rocksalt MgO, fully strained (001)-oriented film on TiN, I4/mmm symmetry, pseudocubic axes a ≤ b by r2SCAN+rVV10 (remark: this method missed its lab check; functionals give different space groups; r2SCAN+rVV10 missed a lab check of how strain shifts anatase's soft mode) → frequency of the soft mode polarized along a 384 cm^-1, soft-mode wavenumber along b 384 cm^-1, frequency of the soft mode polarized along c 433 cm^-1, fractional soft-mode contribution to ε_ion along a 1, proportion of the ionic dielectric response along b arising from the soft phonon 1, c-axis soft-mode contribution normalized to the c-axis ionic dielectric constant 1
asymmetric 46.4° grain boundary (12 -11 5)/(16 -3 -5) (Σ29) in fcc Ir by DFT-r2SCAN (remark: not checked against measurements) → GB energy 1.91 J/m2
amorphous SiO2 network averaging 1/6 OH group per Si atom (model stoichiometry Si36O75H6), one N2 molecule, energetically preferred site in one glass model, centered 3.01 Å from the nearest atom of the unperturbed network, closest approach N–O at 3.02 Å by PBE0-D3(BJ) on r2SCAN+rVV10 geometries (remark: not checked against measurements; the glass is a bond-switching model) → solution energy (relative to the free gas, negative if bound) -0.22 eV
NH2* + O* → NH* + OH* on Si-terminated Mo3Si(110) by rev-vdW-DF2 (remark: not checked against measurements) → ΔE of reaction with adsorbates at infinite separation 0.36 eV
polar orthorhombic (Pca21) ZrO2 with Gd on 6.25% of the cation sites, Sc on 6.25% of the cation sites and compensating vacancies on 3.12% of the O sites, stress-free, one quasi-random Zr28Gd2Sc2O62 cell by DFT (LDA) (remark: a more distorted form of the stress-free polar phase is lower) → direction-averaged clamped-strain static permittivity 28.2, ε11^S (static, a = long axis) 21.6, clamped static relative permittivity along b 26.3, static dielectric constant along the polar c axis at fixed strain 36.7
low-density a-InGaZnO4 model with ρ = 4.75 g·cm⁻³, Zn atom (neighbours O at 1.90, 1.91, 1.92 and 2.21 Å; nearest metal Zn at 2.91 Å), pristine, quenched model 2 by DFT-r2SCAN (remark: not checked against measurements; a learned potential made the glass) → Zn 1s BE shift (initial state only) vs. mean Zn BE of the defect-free film -0.20 eV
reaction TiCpCl2* + AlH(CH3)2Cl* → Ti(CH3)CpCl2* + AlH(CH3)Cl* on Al-terminated Al3Ti(110) by rev-vdW-DF2 (remark: a much lower path may exist) → stretched Al-C bond length in the TS geometry (bond breaking) 2.72 Å, titanium-carbon distance in the activated complex (bond being formed) 2.18 Å, magnitude of the TS imaginary frequency with the slab atoms held fixed 134 cm^-1, net charge on the adsorbate at the saddle point (Bader partitioning) -1.07 e, zero-point energy correction to the forward activation energy 0.04 eV
amorphous Ta2O5 with 4.7 OH per 100 Å² of surface, reaction MoF6 → MoF5* + F* (with one of the surface's O pulled off it and onto the Mo in the product's settled form), 1.27 nm² of surface per supercell by ωB97M-V//r2SCAN+rVV10 (remark: not checked against measurements; one patch of a glass that a learned potential made; the slab has a lower form) → annealed-surface reaction energy, separated reactants to adsorbed products -2.08 eV
TiN(111), with a full layer of O in the places of the next N, and H on one O in three, surface O atom (bonded to 3 Ti; accepting an H bond from N; 0.1 Å below the adsorbate-free surface's top heavy atom; one of 3 alike) beside reacted Mo(NMe2)4 (turned into C8H27MoN4 (with H3 from the slab, on O)), coverage 1.08 per nm² by r2SCAN ΔSCF on r2SCAN+rVV10 geometries (remark: its lab check passed, but had no case like this; an idealized termination; other products may be lower) → O 1s binding energy (referenced to the Fermi level, calibrated to one measured line) 530.17 eV
amorphous oxide with a metal composition of In:Ga:Zn = 2:1:1, In atom (bonded to 5 O; to 6 O without the defect; 2.39 Å from the defect) at an O vacancy (charge 0; the missing O was bonded to 2 In, 1 Ga and 1 Zn; nearest metals Zn at 1.4 Å, In at 2.3 Å, In at 2.4 Å, Ga at 2.4 Å and Zn at 3.5 Å) by DFT-r2SCAN (remark: such values missed their lab check, which had only other elements; a learned potential made the glass; it may ionize in a larger cell) → ¹¹⁵In quadrupolar coupling constant C_Q 152 MHz, asymmetry parameter of the nuclear quadrupole interaction 0.42
gaseous BH(NEtMe), name: (ethylmethylamido)hydridoboron by binary-encounter-Bethe (BEB) theory on Hartree-Fock orbitals with an ωB97M-V threshold (remark: not checked against measurements) → total electron-impact ionization cross section at 8 eV 0.110 Å², total electron-impact ionization cross section at 10 eV 0.443 Å², total electron-impact ionization cross section at 12 eV 0.879 Å², total electron-impact ionization cross section at 15 eV 1.76 Å², total electron-impact ionization cross section at 20 eV 4.32 Å², total electron-impact ionization cross section at 30 eV 8.33 Å²
anatase titania (No. 141), As-on-O substitution by DD-RSH-CAM (remark: an unsure finite-size correction; this method missed its lab check) → E(+7/+5) - E_VBM 2.88 eV, E_CBM - E(+7/+5) 1.78 eV
aqueous [Hf(HPO4)(OH)2(H2O)3], pentagonal bipyramidal, singlet, ligand bound by 2 phosphoryl O, protonated at phosphoryl O; ligand, in any protonation state: phosphate by B3LYP-D4/C-PCM with no outer waters → highest ν_harm 3839 cm^-1
reaction BC* → B* + C* on Al/Rh-terminated RhAl(110) by harmonic transition-state theory on r2SCAN+rVV10//rev-vdW-DF2 (remark: the same calculation in rev-vdW-DF2 missed its lab check on barriers) → log10 of the forward rate constant in s⁻¹ at 200 °C -2.8, log10 of the forward rate constant in s⁻¹ at 300 °C 0.0, log10 of the forward rate constant in s⁻¹ at 400 °C 2.0, base-10 logarithm of the per-site reverse rate constant in s⁻¹ at 300 °C and unit coverages 6.3
the aqueous cleavage of the Si-Ge bond of Si(GeH3)2F-GeH3 (a cluster model of SiGe) by HF, 3 further explicit waters, etchant at 1 mol/L, associative path by ωB97M-V/SMD//B3LYP-D4 (remark: this method missed its lab check) → reactant complex (RC) electronic energy relative to infinitely separated reactants -29.6 kJ/mol, electronic energy of the first transition structure (Si–F formation accompanied by 2 H transfers) measured from the reactants at infinite separation -16.4 kJ/mol, electronic energy of the intermediate adduct with respect to the isolated reactants -23.7 kJ/mol, electronic energy of TS2 (Si-Ge bond cleavage and H transfer) relative to the separated reactants 28.0 kJ/mol, ΔE_elec of the product complex vs. separated reactants -106.8 kJ/mol
gas-phase reaction SiBr2Cl2 → SiBr2Cl + Cl by a collision-limit estimate on ωB97M(2)//PBE0-D3(BJ) with Lindemann falloff (remark: not checked against measurements) → upper-limit log10 k (k in s⁻¹) at 300 °C with 100 Pa of N2 as bath gas -23.8